Computed values

1. free pair of neutral helium and aluminum atoms, lowest state identified, spin-unrestricted SCF: scalar-relativistic r2SCAN N↑ − N↓ at 1.2 Å separation 1, N↑ − N↓ at 1.3 Å separation 1, N↑ − N↓ at 1.4 Å separation 1, N↑ − N↓ at 1.5 Å separation 1, N↑ − N↓ at 1.6 Å separation 1, N↑ − N↓ at 1.8 Å separation 1
2. amorphous In-Ga-Zn oxide (In:Ga:Zn = 1:1:2), Ga atom (bonded to 4 O; 2.23 Å from the defect) at an O vacancy (charge +2; the missing O was bonded to 2 Ga and 1 Zn; nearest metals Zn at 1.9 Å, Ga at 2.2 Å, Zn at 2.5 Å, Zn at 2.6 Å and Ga at 2.9 Å): LAK on r2SCAN geometries (remark: such values missed their lab check; a learned potential made the glass; includes a lasting rearrangement of the glass) gallium-71 quadrupolar coupling C_Q 29.8 MHz
3. gaseous Zr(CF3)Cl3, name: trichloro(trifluoromethyl)zirconium: ωB97M-V//ωB97X-D3(BJ) F 2p character of the orbital vacated on vertical ionization 39 %, C 2p character of the orbital vacated on vertical ionization 22 %, Zr 4d character of the orbital vacated on vertical ionization 16 %, C 2s character of the orbital vacated on vertical ionization 10 %, Cl 3p character of the orbital vacated on vertical ionization 4 %, weight of the vertical-ionisation hole orbital outside the span of the occupied free-atom shells 4 %
4. MgAlSi (Pnma), r2SCAN structure, axes b < a < c: PBEsol G/A (ballistic) across (111) 0.592 ×10¹⁵ S/m²
5. beta-Si3N4, Si_{N}–V_{N}, N sites with 3 Si ligands, mean bond length 1.73 Å, and 3 Si ligands, mean bond length 1.74 Å, net spin moment 0 μB when the charge is +2 and 1 μB when it is +1, metastable geometry at charge +2: HSE06 (remark: from an extrapolated curve; such barriers missed their lab check, and real ones can be far lower) classical barrier for electron capture at charge state +2 (configuration-coordinate diagram) 2.21 eV
6. free-standing (001) slab of polar orthorhombic (Pca21) Hf0.5Zr0.5O2 with 2 cation layers, polar c axis, layer-by-layer Hf/Zr ordering, 2 adsorbed H2O per face per 26 Å² surface unit cell: HSE06 on r2SCAN+rVV10 geometries (remark: not checked against measurements; it may have no barrier to the lower form; sensitive to the arrangement of H; only metastable; the k-mesh can miss a band edge) IE (positive polar face) 6.16 eV, ionization energy of the negative polar surface 6.53 eV, EA of the positively polarized surface 0.72 eV, electron affinity χ of the negatively poled surface 1.10 eV, theoretical energy band gap (counting any surface states) 5.43 eV
7. cubic Laves phase Al2Lu (Fd-3m), r2SCAN structure: HSE06 + Boltzmann transport with a constant mean free path (remark: not checked against measurements) Δρ⊥/ρ0 (orbital, averaged over three axes, Bλ = 100 T·nm) 1.4 %, Δρ⊥/ρ0 (orbital, averaged over three axes, Bλ = 1000 T·nm) 42 %, orbital magnetoresistance with field parallel to current (average of three axes, B times mean free path = 100 T nm) 1.0 %, orbital magnetoresistance with field parallel to current (average of three axes, B times mean free path = 1000 T nm) 26 %
8. one calcium atom on free-standing monolayer 1H-WSe2 with one tungsten vacancy, adatom arriving from the upper side, at its relaxed position: r2SCAN+rVV10 net Bader charge of Ca 1.46 e, μ_Ca (Hirshfeld) 0.00 μ_B, net magnetic moment (spin) 0 μ_B, closest Ca–Se distance 2.66 Å
9. gas-phase DEA reaction IrClBr3 + e⁻ → IrBr3⁻ + Cl: PBE0-D3(BJ)//ωB97X-D3(BJ) (remark: not checked against measurements; a ground state's spin is unsure) thermochemical reaction threshold ΔE(0 K) -0.93 eV
10. transition state of the gas-phase oxidative addition Rh(MeCp) + NH3 → RhH(MeCp)(NH2), reaction path with spin multiplicity 3: ωB97X-D3(BJ) absolute value of the imaginary frequency 1088 cm⁻¹, net Hirshfeld charge on the first reactant moiety 0.07 e, Nα − Nβ on the first reactant fragment 1.66
11. monoclinic Ga2O3, Cu_{i} center, N_defect = 1e20 cm^-3, charge state +1, free-carrier scattering omitted: PBEsol (partly with r2SCAN force constants) + T-matrix and Boltzmann transport (remark: the same calculation in r2SCAN missed its lab check on dopants that give free carriers; the defect's scattering is probably a little low) average phonon-defect relaxation rate 1/τ at 1.5 THz, force-constant change only 1.6 ns⁻¹, average phonon-defect relaxation rate 1/τ at 2 THz, force-constant change only 6.3 ns⁻¹, average phonon-defect relaxation rate 1/τ at 3 THz, force-constant change only 59 ns⁻¹, average phonon-defect relaxation rate 1/τ at 4 THz, force-constant change only 67 ns⁻¹, average phonon-defect relaxation rate 1/τ at 6 THz, force-constant change only 83 ns⁻¹
12. pair of C11b MoSi2(110) leads with 2.8 × 10¹⁴ atoms cm⁻² of O between them, bottom-to-top order, close-packed directions parallel: PBEsol (remark: the same calculation in r2SCAN missed its lab check; an idealized interface) work of separation W_sep at the weakest plane 3.14 J m⁻²
13. thermal ALD of CoSi2 on Si-terminated CoSi2(111) from Co(CH2CHCH2)(CO)3, then SiH3CH3, doses: 10 Pa for 2 s then 100 Pa for 10 s, with 5 s purges: a mean-field microkinetic model on optB88-vdW//rev-vdW-DF2 (worse than guessing on published processes) (remark: this model missed its lab check; growth from the precursor alone may be false; the model has no sink for the precursor's carbon, so any that stays limits growth; self-limited growth, with solid C favoured; not yet steady) net number of Co atoms deposited per unit area per cycle at 200 °C 0.21 atoms/nm², net number of Si atoms deposited per unit area per cycle at 200 °C 0.41 atoms/nm²
14. the gas-phase reaction IrCp(CO)2 + H2 → IrH(CO)2 + CpH: PBE0-D3(BJ) (remark: not checked against measurements) 298 K reaction enthalpy 204.2 kJ mol⁻¹, entropy of reaction at 298 K and 1 bar 67 J/(mol K)
15. Pca2₁ ZrO2 with Y on 3.12% and V on 3.12% of the cation sites, fully relaxed, single Zr30YVO64 SQS: r2SCAN direction-averaged clamped-strain static permittivity 28.2, long-axis (a) static dielectric constant, strain-clamped 22.9, ε22(0), electronic plus ionic, at fixed strain 30.9, ε33^S (static, polar axis c) 30.7
16. V_O-2H complex in a-InGaZnO with In:Ga:Zn = 1:3:6, site mean: HISS (remark: a learned potential made the glass; not checked against measurements) transition level (0/+2) below Ec 0.13 eV, depth of the ε(+2/0) transition level below the CBM, after any downhill hop at each charge 0.20 eV